formula & symmetry & system & theory & remark & ΔE_sub [eV] \\
\hline
monoclinic Al3In4Sb7 & Cm, no. 8 & Bi substituting for Sb (site 5 of 7), substituted fraction x = 1/21 & r2SCAN+SOC & doubtful: it includes the strain energy of another functional's geometry & 0.5 \\
rhombohedral ClSbSe & R-3m, no. 166 & Sn substituting for Sb, substituted fraction x = 1/8 & rVV10 & - & -0.1 \\
hexagonal NaO2Tl & P6_3/mmc, no. 194 & Hg substituting for Na, substituted fraction x = 1/8 & DFT-PBEsol & - & 2.5 \\
orthorhombic RhSc3 & Pnma, no. 62 & Lu substituting for Sc (12-fold site), substituted fraction x = 1/24 & DFT-PBEsol & - & 0.1 \\
tetragonal BPt2Rh4Sc2 & I4/mmm, no. 139 & Cl substituting for B, substituted fraction x = 1/4 & PET-OMat-S (machine-learned potential) & - & 4.6 \\
rhombohedral AgF6Na2Sc & R3, no. 146 & Cl substituting for F (4-fold site), substituted fraction x = 1/24 & DFT-PBEsol & - & 2.1 \\
SnBi4S7 & P-3m1 & As substituting for S (site 2 of 4), 1 in 21 & rVV10 & doubtful & 1.4 \\
orthorhombic AlHf3N & Cmcm, no. 63 & Ta substituting for Hf (15-fold site), substituted fraction x = 1/18 & DFT-HSE06 & - & 0.5 \\
tetragonal Al4Ir2NiRu & P4mm, no. 99 & Cu substituting for Ir (14-fold site), substituted fraction x = 1/8 & SevenNet-0 (machine-learned potential) & - & 1.2 \\
β-digallium triselenide & Cc, no. 9 & Cu substituting for Ga (site 2 of 2), substituted fraction x = 1/12 & GAM & doubtful: it includes the strain energy of another functional's geometry & 2.3 \\
AgCuIn4 & Cccm & Ni substituting for Cu, 1 in 6 & r2SCAN+rVV10 & - & -0.3 \\
cubic Ag3HfNaS4 & P-43m, no. 215 & Ca substituting for Na, substituted fraction x = 1/4 & DFT-HSE06 & doubtful: it includes the strain energy of another functional's geometry & 0.3 \\
trigonal IrSn & P-3m1, no. 164 & Be substituting for Sn, substituted fraction x = 1/18 & DFT-r2SCAN & - & 1.2 \\
Nb3Au & Pm-3n & Ca substituting for Au, 1 in 8 & DFT-PBEsol & - & 3.5 \\
tetragonal NbNiSi & P4/nmm, no. 129 & In substituting for Si, substituted fraction x = 1/8 & DFT-r2SCAN & - & 3.0 \\
Pb8S6SeTe & P2/m & Sn substituting for Pb (site 3 of 4), 1 in 16 & DFT-HSE06 & doubtful: it includes the strain energy of another functional's geometry & 0.5 \\